First-principles data

- Li4AsP3Se8 in Cm: revPBE (remark: doubtful: it includes the strain energy of another functional's geometry) energy of mixing ΔE_mix (reference states: LiAsSe₂ and LiPSe₂, both in space group C2/m) 1.335 meV atom⁻¹